First-principles data

| formula | symmetry | experiment | theory | result |
|---|---|---|---|---|
| YFeSbO6 | P312 | - | r2SCAN+U | crystallographic density D_x 5.41 g/cm3; E_hull (compound itself excluded from the hull) 80 meV atom⁻¹ |
| manganese vanadium oxide MnVO3 | P-1 | - | r2SCAN+U+rVV10 | crystallographic density D_x 4.86 g/cm3 |
| Na2Cu2TiS4 | Cm | - | DFT-PBE | crystallographic density D_x 3.08 g/cm3; E_hull (compound itself excluded from the hull) -30 meV atom⁻¹; cohesive energy E_c 3.95 eV/atom |
| TiFeCo2 | Fm-3m | - | DFT-r2SCAN | crystallographic density D_x 7.46 g/cm3; E_hull (compound itself excluded from the hull) 7 meV atom⁻¹; cohesive energy E_c 5.01 eV/atom; density of states at the Fermi level 0.46 per eV per atom |
| intermetallic Ti5NbAl3 | P63/mmc | - | DFT-r2SCAN | crystallographic density D_x 4.61 g/cm3; E_hull (compound itself excluded from the hull) 3 meV atom⁻¹; cohesive energy E_c 4.87 eV/atom; density of states at the Fermi level 0.72 per eV per atom |
| ScIrGe | Pnma | - | DFT-PBE | crystallographic density D_x 10.13 g/cm3; E_hull (compound itself excluded from the hull) -62 meV atom⁻¹; cohesive energy E_c 6.00 eV/atom; density of states at the Fermi level 0.29 per eV per atom |
| Rb2Li5B7O14 | Ama2 | - | DFT-r2SCAN | crystallographic density D_x 2.75 g/cm3; E_hull (compound itself excluded from the hull) -1 meV atom⁻¹; cohesive energy E_c 5.83 eV/atom |
| europium tin iodide Eu3SnI2 | P-3m1 | - | r2SCAN+rVV10 | crystallographic density D_x 6.53 g/cm3; E_hull (compound itself excluded from the hull) 149 meV atom⁻¹; cohesive energy E_c 3.43 eV/atom; density of states at the Fermi level 0.76 per eV per atom |
| CuAs2F7 | Cm | - | r2SCAN+rVV10 | crystallographic density D_x 3.86 g/cm3; E_hull (compound itself excluded from the hull) 122 meV atom⁻¹; cohesive energy E_c 3.64 eV/atom |
| Cs3Co2O5 | P212121 | - | r2SCAN+U | crystallographic density D_x 5.00 g/cm3; E_hull (compound itself excluded from the hull) 74 meV atom⁻¹ |
| manganese scandium oxide MnScO4 | I41/amd | - | r2SCAN+U | crystallographic density D_x 3.94 g/cm3; E_hull (compound itself excluded from the hull) 208 meV atom⁻¹ |
| yttrium silver oxide YAgO2 | R-3m | - | DFT-r2SCAN | crystallographic density D_x 5.76 g/cm3; E_hull (compound itself excluded from the hull) -6 meV atom⁻¹; cohesive energy E_c 5.64 eV/atom |
| niobium vanadium oxide NbVO4 | Cmmm | - | r2SCAN+U | crystallographic density D_x 5.18 g/cm3; E_hull (compound itself excluded from the hull) 35 meV atom⁻¹ |
| calcium copper iodide CaCuI3 | P-3m1 | - | r2SCAN+rVV10 | crystallographic density D_x 4.70 g/cm3; E_hull (compound itself excluded from the hull) 26 meV atom⁻¹; cohesive energy E_c 3.30 eV/atom |
| bismuth bromide BiBr3 | Cmcm | BiBr3 (P21/c): density = 5720 kg/m³, or 5.72 g/cm³ (298 K) | r2SCAN+D4 | crystallographic density D_x 6.19 g/cm3; E_hull (compound itself excluded from the hull) 38 meV atom⁻¹ |
| rutile-type ZrO2 | - | ZrO2 (monoclinic, P21/c): cohesive energy = 7.63 eV per atom (atomization enthalpy at 298 K, thermochemical cycle); ZrO2 (phase not stated): density = 6.1 g/cm³ (ceramic, hot isostatically pressed) | DFT-PBE | crystallographic density D_x 5.22 g/cm3; E_hull (compound itself excluded from the hull) 44 meV atom⁻¹; cohesive energy E_c 7.52 eV/atom |